formula, symmetry, case, theory, density of electronic states g(E) within roughly 0.2 eV on either side of the Fermi level [states/eV per atom], average band velocity magnitude at EF [10⁵ m/s], strain energy per atom [meV atom⁻¹], uniaxial tensile stress (negative in compression) [GPa]
AuIn, "P4/mmm, tetragonal", +1% strain applied along the [001] axis, revPBE+D3(BJ), 0.282, 12.33, 0.691, 1.316